Calculated properties

Task: estimate the one-shot HSE06 on r²SCAN+rVV10 orbitals and geometries result for a polar o-phase (Pca21) HfO<sub>2</sub> (001) film with 2 layers of metal ions and vacuum on both sides (polar direction [001], H<sub>2</sub>O taken up on top and bottom (2 each per 26 Å² cell), faces identified by the polarization of the freshly cut slab) (remark: not checked against measurements; the film left that phase as it relaxed, and what it became depends on the search; sensitive to the arrangement of H; the k-mesh can miss a band edge).
Answer: ionisation energy (polarization's positive face) 5.80 eV, ionisation energy (polarization's negative face) 5.81 eV, electron affinity (polarization's positive face) 0.70 eV, electron affinity (polarization's negative face) 0.71 eV and computed band gap (counting any surface states) 5.1 eV

Task: estimate the HSE06 on r²SCAN+rVV10 geometries result for a freestanding (011)-oriented monoclinic Hf<sub>0.5</sub>Zr<sub>0.5</sub>O<sub>2</sub> (P21/c) thin film with a thickness of 8 cation layers (clean slab, biaxial strain ε = +3%, Hf planes alternating with Zr planes) (remark: this method missed its lab check; the k-mesh can miss a band edge).
Answer: ionisation energy (from the bulk band edge, face with the higher vacuum level) 6.90 eV and ionisation energy (from the bulk band edge, face with the lower vacuum level) 6.84 eV